First-principles data

At the r2SCAN+rVV10 level, NaMo3Te3 [P63/m] shows a calculated E_gap of 0.00 eV.